| crystal | space group | case | theory | result |
|---|---|---|---|---|
| LaO12V5 | R-3m | - | r2SCAN meta-GGA | largest atomic spin magnetic moment 1.030 Bohr magnetons |
| Mn3Ni2O8 | Cmce | - | r2SCAN meta-GGA | largest atomic spin magnetic moment 2.880 Bohr magnetons |
| silver chromite | C2/m | - | PBE+U | largest atomic spin magnetic moment 2.921 Bohr magnetons |
| CrOBr | - | sheet, -3% biaxial strain in its plane | DFT (PBE) | largest atomic spin magnetic moment 2.558 Bohr magnetons |
| CdCl4Mn | - | nanosheet, uniaxial strain of +2% in the sheet plane, transverse to the shortest primitive vector | PBE+U | largest atomic spin magnetic moment 4.644 Bohr magnetons |
| NbO8Ti3 | C2/m | under biaxial strain of -1.2% in the (001) plane | DFT (PBE) | largest atomic spin magnetic moment 0.000 Bohr magnetons; energy relative to the unstrained structure 3.014 meV/atom; direction-averaged in-plane stress σ_ip (positive for tension) -3.472 GPa |
| CoGeMgO4 | Imma | under biaxial strain of +0.5% in the (010) plane | DFT-LDA | largest atomic spin magnetic moment 2.486 Bohr magnetons |
| FeO3Sb | R3c | - | DFT (PBEsol) | largest atomic spin magnetic moment 3.444 Bohr magnetons |